Computed values

* dimerized Ge(100)-(2×1) with one OH at the same end of every dimer in the row and one H at the opposite end, etch step (*Ge)2(*GeH)Ge(OH) + HF(g) → (*Ge)2(*GeH)GeF + H2O(g) (HF replacing OH), at the Ge initially bonded to O at 1.80 Å and to Ge at 2.44, 2.45 and 2.52 Å, breaking its 1.80 Å bond, 1.28 nm² cell: r2SCAN+rVV10 interatomic distance between the newly bonded Ge and F atoms in the product 1.77 Å